Ge2 Nb1 Si2 W1 (space group Cm), (001) in-plane biaxial strain of -1% by DFT (PBEsol) => density of states within about 0.2 eV of the Fermi energy 0.275 states/eV per atom, E_strained − E_unstrained 3.804 meV atom⁻¹, mean in-plane stress σ∥ (positive = tensile) -4.086 GPa
gallium-II (space group I-43d) by DFT (PBE) => density of states within about 0.2 eV of the Fermi energy 0.428 states/eV per atom
C1 Ge2 Sn1 Ta2 (space group I-4m2) by LAK (remark: doubtful) => density of states within about 0.2 eV of the Fermi energy 0.539 states/eV per atom
Co1 O4 Y2 (space group I4/mmm), external pressure of 4 GPa by DFT (PBE) => density of states within about 0.2 eV of the Fermi energy 0.364 states/eV per atom, spin polarization around the Fermi energy -65.77 %, highest spin magnetic moment among all atomic sites 1.562 μB
Sc2AuGaGe2 (space group Pmm2) by vdW-DF => density of states within about 0.2 eV of the Fermi energy 0.544 states/eV per atom
B2 IrAl by DFT (PBE) (remark: doubtful) => density of states within about 0.2 eV of the Fermi energy 0.252 states/eV per atom
Ge1 Ni1 Pd1 Si1 (space group P21/m) by DFT (PBE) => density of states within about 0.2 eV of the Fermi energy 0.366 states/eV per atom
Hf3TiCN3 (space group P4mm), +1% biaxial strain in the (110) plane by MS2 => density of states within about 0.2 eV of the Fermi energy 0.314 states/eV per atom
B1 Ga2 Pd3 Ti3 (space group Amm2) by DFT (PBE) => density of states within about 0.2 eV of the Fermi energy 0.683 states/eV per atom
Mo1 Pb1 S2 Se2 (space group Cm) by rev-vdW-DF2 => density of states within about 0.2 eV of the Fermi energy 0.434 states/eV per atom
Cr1 H2 Sc1 (space group Pmmm), -1% axial strain in the [001] direction by DFT (PBE) => density of states within about 0.2 eV of the Fermi energy 0.394 states/eV per atom, Fermi-surface average of vF 3.351 10⁵ m/s, spin polarization around the Fermi energy -14.64 %, highest spin magnetic moment among all atomic sites 1.765 μB
Re1 S4 W1 (space group P-6m2), external pressure of 1.5 GPa by DFT (r2SCAN) => density of states within about 0.2 eV of the Fermi energy 0.573 states/eV per atom